crystal & case & functional & remark & quadrupole coupling C_Q of ¹¹⁵In [MHz] & field-gradient asymmetry η \\
\hline
amorphous In-Ga-O with In:Ga = 2:1 & In atom (bonded to 6 O at 2.06 to 2.53 Å), melt-quench model no. 3, without defects & r²SCAN & such values missed their lab check, which had only other elements; a learned potential made the glass; the sign means little, as η is near 1 & -176 & 0.98 \\